Computed values

compound; system; functional; remark; distance from the attacked In to the leaving O [Å]; distance from the attacked In to the molecule's Cl [Å]; distance from the molecule's Cl to the transferred H [Å]; distance from the leaving O to the transferred H [Å]
amorphous In2O3 network; reaction In-O + HCl → In-Cl + H-O of one molecule with one In-O bond, at one 2.21 Å bond picked for a low transition state, with the attacked In bonded to 5 O, and the leaving O to 4 In at angles of 91°, 97° and 155° to the bond, in the product; r2SCAN+rVV10; "a learned potential made the glass; other bonds change too; the molecule falls apart with no barrier"; 4.61; 2.68; 3.76; 0.98